According to HSE, a substitutional Ge impurity at the Sb site (site 2 of 3) in monoclinic ordered In0.25Ga0.75As0.25Sb0.75 in #6 (1 in 12) has a theoretical gap between filled and empty levels of 0.000 eV.